First-principles data

a single gas-phase pair of neutral He and Mg atoms (lowest-lying state found, measured from the free-atom dissociation limit) was studied in scalar-relativistic PBE0 (remark: not checked against measurements), where its interaction energy ΔE_int at 2 Å equals 0.682 eV, its interaction energy ΔE_int at 2.2 Å equals 0.450 eV, its interaction energy ΔE_int at 2.4 Å equals 0.292 eV, its interaction energy ΔE_int at 2.6 Å equals 0.184 eV, its interaction energy ΔE_int at 2.8 Å equals 0.113 eV and its interaction energy ΔE_int at 3 Å equals 0.067 eV.

a single gas-phase pair of neutral Se and Nb atoms (lowest-lying state found, measured from the free-atom dissociation limit) was studied in scalar-relativistic CCSD(T) (remark: not checked against measurements), where its interaction energy ΔE_int at 0.4 Å equals 4099.7 eV, its interaction energy ΔE_int at 0.45 Å equals 2966.2 eV, its interaction energy ΔE_int at 0.5 Å equals 2178.1 eV, its interaction energy ΔE_int at 0.6 Å equals 1151.2 eV, its interaction energy ΔE_int at 0.7 Å equals 659.8 eV and its interaction energy ΔE_int at 0.8 Å equals 405.7 eV.

a single gas-phase pair of neutral Zr and Ru atoms (lowest-lying state found, measured from the free-atom dissociation limit) was studied in scalar-relativistic PBE0 (remark: not checked against measurements), where its interaction energy ΔE_int at 0.7 Å equals 857.7 eV, its interaction energy ΔE_int at 0.8 Å equals 513.6 eV, its interaction energy ΔE_int at 0.9 Å equals 302.1 eV, its interaction energy ΔE_int at 1 Å equals 177.3 eV, its interaction energy ΔE_int at 1.1 Å equals 103.9 eV and its interaction energy ΔE_int at 1.2 Å equals 59.92 eV.

a single gas-phase pair of neutral Si and Sr atoms (lowest-lying state found, measured from the free-atom dissociation limit) was studied in scalar-relativistic MP2 (remark: not checked against measurements), where its interaction energy ΔE_int at 0.25 Å equals 6157.8 eV, its interaction energy ΔE_int at 0.3 Å equals 4008.1 eV, its interaction energy ΔE_int at 0.35 Å equals 2749.2 eV, its interaction energy ΔE_int at 0.4 Å equals 1975.6 eV, its interaction energy ΔE_int at 0.45 Å equals 1465.5 eV and its interaction energy ΔE_int at 0.5 Å equals 1092.1 eV.

a single gas-phase pair of neutral Zr and Cs atoms (lowest-lying state found, measured from the free-atom dissociation limit) was studied in scalar-relativistic MP2 (remark: not checked against measurements), where its interaction energy ΔE_int at 0.35 Å equals 8460.2 eV, its interaction energy ΔE_int at 0.4 Å equals 5811.4 eV, its interaction energy ΔE_int at 0.45 Å equals 4179.2 eV, its interaction energy ΔE_int at 0.5 Å equals 3111.8 eV, its interaction energy ΔE_int at 0.6 Å equals 1798.1 eV and its interaction energy ΔE_int at 0.7 Å equals 1052.5 eV.

a single gas-phase pair of neutral Pd and Ag atoms (lowest-lying state found, measured from the free-atom dissociation limit) was studied in scalar-relativistic CCSD(T) (remark: not checked against measurements), where its interaction energy ΔE_int at 1.8 Å equals 5.979 eV and its interaction energy ΔE_int at 2 Å equals 1.584 eV.

Within scalar-relativistic LDA, a single gas-phase pair of neutral Fe and Ni atoms (lowest-lying state found, measured from the free-atom dissociation limit) (remark: not checked against measurements) is found to have an interaction energy ΔE_int at 2 Å of -3.842 eV.

Within scalar-relativistic LDA, a single gas-phase pair of neutral Sc and Mo atoms (lowest-lying state found, measured from the free-atom dissociation limit) (remark: not checked against measurements) is found to have an interaction energy ΔE_int at 0.25 Å of 9222.1 eV, an interaction energy ΔE_int at 0.3 Å of 6120.5 eV, an interaction energy ΔE_int at 0.35 Å of 4166.6 eV, an interaction energy ΔE_int at 0.4 Å of 2881.0 eV, an interaction energy ΔE_int at 0.45 Å of 2063.6 eV and an interaction energy ΔE_int at 0.5 Å of 1518.6 eV.